Simulation summary

pyrite-type PtO2; DFT (r2SCAN); average volume of platinum atoms by Bader partitioning 11.8 Å^3; average volume of oxygen atoms by Bader partitioning 9.0 Å^3